F₈FeRh (C2/m)
functional: r2SCAN+U
E_form: -1.97 eV per atom

Be₂CrF₆ (C2/m)
functional: r2SCAN+U
magnetic moment: 0.00 μB per atom

Cs₂GeTe₃ (C2/m)
functional: r2SCAN+rVV10
computed VBM–CBM gap: 0.85 eV

Ca₂Ge₂Sc₃Si₃ (Cmcm)
functional: DFT (PBE)
mass per unit volume: 3.58 g/cm³
energy relative to competing phases: 67 meV per atom
cohesive energy of the solid: 4.43 eV per atom
density of states at the Fermi level: 0.49 per eV per atom

AuBr₆CrCs₂ (I4/mmm)
functional: r2SCAN+rVV10
magnetic moment: 0.00 μB per atom

As₂BaLi₂ (I4/mmm)
functional: HSEsol
computed VBM–CBM gap: 0.57 eV

BaCe₃N (Pm3̄m)
functional: DFT (PBE)
volume per atom: 25.4 Å3/atom

F₆Mn₂Sr (C2/m)
functional: r2SCAN+U
site magnetic moment (max.): 4.19 μ_B
spontaneous magnetization: 0.00 T
energy of the lowest non-ferromagnetic order relative to the ferromagnetic state: -6.4 meV per magnetic atom